Calculated properties

compound	symmetry	method	diffusion Monte Carlo correction to the cohesive energy [eV/atom]
Mg4Te3Se	Pm-3m	diffusion Monte Carlo on cohesion (with LDA's fixed nodes, against r2SCAN)	0.02
RbNa2BO3	Pmmn	diffusion Monte Carlo on cohesion (with LDA's fixed nodes, against r2SCAN)	0.02
Ca2MgO3	P-3m1	diffusion Monte Carlo on cohesion (with LDA's fixed nodes, against r2SCAN)	-0.18
Mg5P8	C2/m, monoclinic	diffusion Monte Carlo on cohesion (with LDA's fixed nodes, against r2SCAN)	-0.14
KIF4	I4/mcm	diffusion Monte Carlo on cohesion (with LDA's fixed nodes, against r2SCAN)	-0.10
Be2MgTe3	Cmc21, orthorhombic	diffusion Monte Carlo on cohesion (with LDA's fixed nodes, against r2SCAN)	-0.04
magnesium difluoride	Pa-3, cubic	diffusion Monte Carlo on cohesion (with LDA's fixed nodes, against r2SCAN)	-0.04
rock-salt strontium monoxide	Fm-3m, cubic	diffusion Monte Carlo on cohesion (with LDA's fixed nodes, against r2SCAN+rVV10)	-0.21
Cs2Mg3Te4	Ibam, orthorhombic	diffusion Monte Carlo on cohesion (with LDA's fixed nodes, against r2SCAN+rVV10)	-0.10
ordered Ba0.8Sr0.2O	I4/m, tetragonal	diffusion Monte Carlo on cohesion (with LDA's fixed nodes, against r2SCAN)	-0.04
Cl3K2Na	P-3m1, trigonal	diffusion Monte Carlo on cohesion (with LDA's fixed nodes, against r2SCAN)	0.07
Rb2Te3Zr	P21/c, monoclinic	diffusion Monte Carlo on cohesion (with LDA's fixed nodes, against r2SCAN+rVV10)	-0.04